Calculated properties

In the lab, Zn (P63/mmc) shows a band gap of 0 eV (a metal, no gap). r2SCAN predicts that hexagonal close-packed Zn (relaxed from hcp) has a calculated band gap E_g of 0.00 eV.
In experiments on LiNbO3 (R3c), the band gap is 4.2 eV (trigonal, single crystal). DD-r²SCANH predicts that rhombohedral LiNbO3 (R3c) has a calculated band gap E_g of 5.71 eV.
rSCAN gives HfCo3B (Pm-3m) a calculated band gap E_g of 0.00 eV.
MN15 gives CuSnF6 (P-1) (uniaxial ε_[010] = -4.5%, ε_⊥ = 0) a calculated band gap E_g of 6.63 eV.